[r2SCAN] monoclinic sodium yttrium chloride (space group No. 14): density ρ = 2.46 g/cm^3, energy relative to competing phases = 0 meV atom⁻¹, atomization energy per atom = 3.83 eV/atom
[r2SCAN] Mg2Cd3Pb4 (space group No. 139): density ρ = 8.71 g/cm^3, atomization energy per atom = 2.00 eV/atom, density of states at the Fermi level = 0.43 per eV per atom
[PBE] V2OSe2 (space group I4/mmm): density ρ = 4.42 g/cm^3, energy relative to competing phases = 11 meV atom⁻¹, atomization energy per atom = 5.06 eV/atom, density of states at the Fermi level = 0.87 per eV per atom
[PBE] Cs3CoCl5 (space group I4/mcm): density ρ = 3.22 g/cm^3, energy relative to competing phases = 0 meV atom⁻¹, atomization energy per atom = 3.21 eV/atom
[r2SCAN] KHF2 (space group C2): density ρ = 2.42 g/cm^3, energy relative to competing phases = 9 meV atom⁻¹, atomization energy per atom = 3.65 eV/atom [experimental value: KHF2 (tetragonal, I4/mcm): density = 2.37 g/cm³ (298 K)]
[r2SCAN+U+rVV10] bismuth manganite (space group No. 160): density ρ = 8.23 g/cm^3, density of states at the Fermi level = 0.12 per eV per atom [experimental value: BiMnO3 (perovskite): density = 8.43 g/cm³ (from unit-cell volume)]
[r2SCAN+D4] B3N3Cl6 (space group No. 146): density ρ = 2.12 g/cm^3, energy relative to competing phases = 316 meV atom⁻¹
[r2SCAN] SiC2F5 (space group No. 2): density ρ = 2.09 g/cm^3, energy relative to competing phases = 52 meV atom⁻¹, atomization energy per atom = 5.41 eV/atom
[r2SCAN] ZrOsH3 (space group Cmcm): density ρ = 10.51 g/cm^3, energy relative to competing phases = -2 meV atom⁻¹, atomization energy per atom = 4.55 eV/atom, density of states at the Fermi level = 0.19 per eV per atom
[r2SCAN] ScZrAu2Si2 (space group No. 187): density ρ = 9.26 g/cm^3, atomization energy per atom = 5.02 eV/atom, density of states at the Fermi level = 0.39 per eV per atom
[r2SCAN] NaAlSi (space group P4/nmm): density ρ = 2.10 g/cm^3, energy relative to competing phases = -102 meV atom⁻¹, atomization energy per atom = 3.26 eV/atom, density of states at the Fermi level = 0.13 per eV per atom
[r2SCAN] ZrVB4 (space group No. 191): density ρ = 5.71 g/cm^3, energy relative to competing phases = 46 meV atom⁻¹, atomization energy per atom = 6.73 eV/atom, density of states at the Fermi level = 0.30 per eV per atom
[PBE] Mg4Mo3O13 (space group No. 121): density ρ = 3.02 g/cm^3, energy relative to competing phases = 93 meV atom⁻¹, atomization energy per atom = 5.55 eV/atom
[r2SCAN] SrPd (space group Pnma): density ρ = 5.93 g/cm^3, energy relative to competing phases = 8 meV atom⁻¹, atomization energy per atom = 3.54 eV/atom, density of states at the Fermi level = 0.16 per eV per atom
[r2SCAN+rVV10] K2NaSe2Br (space group No. 194): density ρ = 2.96 g/cm^3, energy relative to competing phases = 29 meV atom⁻¹, atomization energy per atom = 2.99 eV/atom
[r2SCAN] Sc2PtAl3 (space group No. 194): density ρ = 5.87 g/cm^3, energy relative to competing phases = -13 meV atom⁻¹, atomization energy per atom = 4.98 eV/atom, density of states at the Fermi level = 0.62 per eV per atom
[r2SCAN] LiScCuGa (space group No. 216): density ρ = 5.12 g/cm^3, energy relative to competing phases = 103 meV atom⁻¹
[r2SCAN] NaAlTe2 (space group I-42d): density ρ = 3.74 g/cm^3, energy relative to competing phases = -6 meV atom⁻¹, atomization energy per atom = 3.14 eV/atom
[rev-vdW-DF2] Pb5S4I2 (space group R-3m): density ρ = 7.06 g/cm^3
[r2SCAN+rVV10] Li2SnF6 (space group P-31m): density ρ = 4.36 g/cm^3, energy relative to competing phases = -82 meV atom⁻¹, atomization energy per atom = 4.37 eV/atom
[r2SCAN+rVV10] BaMg4SiAs2 (space group No. 194): density ρ = 3.48 g/cm^3, energy relative to competing phases = 9 meV atom⁻¹, atomization energy per atom = 3.34 eV/atom
[PBE] potassium permanganate (space group No. 88), treated as non-magnetic: density ρ = 2.54 g/cm^3, atomization energy per atom = 4.43 eV/atom [experimental value: KMnO4 (Pnma): density = 2.7 g/cm³ (given as specific gravity), cohesive energy = 2203.8 kJ/mol (enthalpy of atomisation at 298 K)]
[r2SCAN] CeIrSi (space group No. 198): density ρ = 9.38 g/cm^3, energy relative to competing phases = -5 meV atom⁻¹, atomization energy per atom = 6.30 eV/atom, density of states at the Fermi level = 0.62 per eV per atom
[r2SCAN+U] Cs2Co2O5 (space group No. 41): density ρ = 3.98 g/cm^3